Simulation summary

compound; case; theory; remark; adsorption energy, negative when adsorption is favourable [eV]
InMe3 adsorbed on fluorinated α-Al2O3(0001), with 15.3 bridging F per nm²; associative (non-dissociative) adsorption at 0.73 nm⁻²; RPA+rSE@PBEsol//r²SCAN+rVV10; not checked against measurements; -0.37
SiH3Cl/anatase-TiO2(101), clean surface; associative (non-dissociative) adsorption at 0.86 nm⁻²; r²SCAN+rVV10; "not checked against measurements; at best metastable, as a reacted form is lower in r2SCAN+rVV10"; -0.57
SOCl2 adsorbed on Si(100)-(2×1), with one Cl on each dimer atom; coverage 0.85 per nm², intact; HSE06-D3//r²SCAN+rVV10; "not checked against measurements; at best metastable, as a reacted form is lower in r2SCAN+rVV10"; -0.34
SiMe2(NMe2)2 adsorbed on amorphous SiO2 with 4.1 F per nm²; coverage 0.69 per nm², intact; RPBE-D3//r²SCAN+rVV10; "not checked against measurements; one small patch, and a learned potential made the glass; the surface is metastable, as it has a lower form"; -0.65